Simulation summary

With DFT (LDA), we obtain for ordered Rb$_{2.5}$K$_{1.5}$ThSe$_4$ in P1 (remark: doubtful: it includes the strain energy of another functional's geometry) a ΔH$_f$ of -1.35 eV/atom.
With DFT-PBEsol, we obtain for a (100) film of Cr4Ru (about 10 Å thick ({210} on the underlying cubic axes)) a near-Fermi-level density of states (DOS, window half-width ≈ 0.2 eV) of 1.066 states/eV per atom.